DFT results

Crystal	Symmetry	Case	Functional	Result
Cr2N5Nb3	C2/m, #12	-	LDA	density of states within about 0.2 eV of the Fermi energy 0.572 states/eV per atom; spin polarisation near the Fermi level 21.35 %; maximum local spin moment 2.261 μB
CoFe3S2Se2	Pm, #6	uniaxial strain ε = -3% along [100]	PBE	density of states within about 0.2 eV of the Fermi energy 0.753 states/eV per atom
NiV2	Fm-3m, #225	at a pressure of 12 GPa	PBE	density of states within about 0.2 eV of the Fermi energy 1.754 states/eV per atom; average band velocity magnitude at EF 2.523 10⁵ m/s
C3SiZr2	Cm, #8	-	PBEsol	density of states within about 0.2 eV of the Fermi energy 0.413 states/eV per atom